Simulation summary

| compound | symmetry | method | magnetic moment per atom [μB/atom] |
|---|---|---|---|
| CoAg | P-6m2 | DFT (PBE) | 0.85 |